First-principles data

CdCl2 (space group R-3m, #166) was studied in PBE+D3(BJ), where its lowest optical phonon at the zone centre (negative if imaginary) equals 125.7 cm⁻¹, its mean lattice thermal conductivity at 300 K equals 2.344 W/(m K), its lattice thermal conductivity across the c axis at 300 K equals 3.101 W/(m K) and its mean lattice thermal conductivity at 300 K with a single isotope of each element equals 2.360 W/(m K).
Within DFT (r2SCAN), LiLaSi3 (space group I4mm, #107) is found to have a lowest optical phonon at the zone centre (negative if imaginary) of -96.84 cm⁻¹.
Within SevenNet-0 (machine-learned potential), AlCuAg (space group P3m1, #156) is found to have a lowest optical phonon at the zone centre (negative if imaginary) of 75.88 cm⁻¹.
NbTa2TiN4 (space group I-4m2, #119) was studied in DFT-PBEsol, where its lowest optical phonon at the zone centre (negative if imaginary) equals -142.0 cm⁻¹.
Al2N (space group I41/amd) was studied in DFT-PBEsol, where its lowest optical phonon at the zone centre (negative if imaginary) equals 158.6 cm⁻¹.
Within DFT-PBEsol, TiWC (space group P3m1) is found to have a lowest optical phonon at the zone centre (negative if imaginary) of 186.0 cm⁻¹.
Within DFT (r2SCAN), Ta3VN4 (space group P-6m2, #187) is found to have a lowest optical phonon at the zone centre (negative if imaginary) of 105.1 cm⁻¹.
Within DFT-PBEsol, Al5RhMo2 (space group P4/mmm, #123) is found to have a lowest optical phonon at the zone centre (negative if imaginary) of 92.99 cm⁻¹, a resistivity from phonons at 300 K (in the basal plane) of 61.31 μΩ cm, a resistivity from phonons at 300 K (along c) of 81.59 μΩ cm, an electron-phonon coupling constant λ of 0.697 and an electrons' mean free path at 300 K of 2.395 nm.